First-principles data

tetragonal NbRhPtCu (No. 119), nickel replacing platinum (Ni<sub>Pt</sub>), sublattice concentration 1/8 | DFT (r2SCAN) | lattice constant a: 3.921 Å | lattice constant c: 7.462 Å | mean distance from the doped site to its 12 nearest neighbours: 2.688 Å | change in volume per atom: -0.928 %
Nb3In (Pm-3n), Ta substituting for Nb, 1 in 24 | DFT (r2SCAN) | lattice constant a: 5.307 Å | mean distance from the doped site to its 14 nearest neighbours: 3.078 Å | change in volume per atom: 0.029 %
monoclinic SrSn<sub>2</sub>Se<sub>3</sub> (No. 12), indium replacing tin (In<sub>Sn</sub>), sublattice concentration 1/10 | DFT (r2SCAN) | lattice constant a: 7.474 Å | lattice constant b: 13.01 Å | lattice constant c: 4.336 Å | mean distance from the doped site to its 6 nearest neighbours: 3.067 Å | change in volume per atom: -0.343 %
cubic CrIr<sub>3</sub> (No. 221) | DFT (r2SCAN) | lattice constant a: 3.806 Å | density: 18.93 g/cm³ | mean distance to the nearest neighbour: 2.691 Å | shortest distance between two atoms: 2.691 Å; vs observed: a = 3.801 Å (α', ordered Cu3Au type)
monoclinic ordered MgGeSe<sub>1.5</sub>Te<sub>1.5</sub> (No. 8) | DFT (r2SCAN) | lattice constant a: 17.15 Å | lattice constant b: 4.087 Å | lattice constant c: 7.926 Å | density: 4.883 g/cm³ | mean distance to the nearest neighbour: 2.631 Å | β of the conventional cell: 94.90 °
monoclinic Rb<sub>2</sub>ZrCl<sub>4</sub>Br<sub>2</sub> (No. 12), indium replacing zirconium (In<sub>Zr</sub>), sublattice concentration 1/4 | DFT (r2SCAN) | lattice constant a: 12.65 Å | lattice constant b: 7.406 Å | lattice constant c: 7.406 Å | mean distance from the doped site to its 6 nearest neighbours: 2.570 Å | change in volume per atom: -0.894 %
trigonal Nb<sub>2</sub>C (No. 164) | DFT (r2SCAN) | lattice constant a: 3.132 Å | lattice constant c: 4.982 Å; vs observed: a = 3.122, c = 4.964 Å (Mo2C type)
D019 MoCo<sub>3</sub>, copper replacing molybdenum (Cu<sub>Mo</sub>), 25% Cu doping | DFT (PBEsol) | lattice constant a: 5.029 Å | lattice constant c: 4.029 Å | mean distance from the doped site to its 12 nearest neighbours: 2.504 Å | change in volume per atom: -0.444 %
monoclinic ordered Sn<sub>0.4</sub>Ge<sub>0.6</sub>S<sub>0.2</sub>Se<sub>0.8</sub> (No. 8) | DFT (PBEsol) | lattice constant a: 6.914 Å | lattice constant b: 4.003 Å | lattice constant c: 16.82 Å
tetragonal MgCu<sub>2</sub>SnTe<sub>4</sub> (No. 111), antimony replacing tellurium (Sb<sub>Te</sub>), sublattice concentration 1/16 | DFT (r2SCAN) | lattice constant a: 6.213 Å | lattice constant c: 6.200 Å | mean distance from the doped site to its 4 nearest neighbours: 2.659 Å | change in volume per atom: -0.191 %
tetragonal UOTe (No. 129), nitrogen replacing oxygen (N<sub>O</sub>), sublattice concentration 1/8 | DFT (PBEsol) | lattice constant a: 3.930 Å | lattice constant c: 7.400 Å | mean distance from the doped site to its 4 nearest neighbours: 2.264 Å | change in volume per atom: -0.367 %
tetragonal Sc<sub>12</sub>TiAl<sub>3</sub> (No. 123) | DFT (r2SCAN) | lattice constant a: 4.425 Å | lattice constant c: 17.94 Å